Computed values

At the DD-RSH-CAM level, Br on O's site in alpha-Ga2O3 (R-3c) shows a shortest Br–Ga separation, defect charge +1 of 2.28 angstrom and a Br off-site displacement, q = +1 of 0.18 angstrom.